crystal	symmetry	system	theory	remark	shortest Br–Al bond length, q = +2 [Å]	off-center displacement of Br (charge state +2) [Å]	shortest Br–B bond length, q = 0 [Å]	off-center displacement of Br (charge state 0) [Å]	shortest Br–B bond length, q = -2 [Å]	off-center displacement of Br (charge state -2) [Å]
Al7BN8	Cm	Br on N's site, an ordered alloy, on the 2a site with 1 B + 3 Al neighbours at a mean 1.83 Å	HSE06	this charge state isn't settled	2.31	0.15	2.31	0.06	1.88	1.78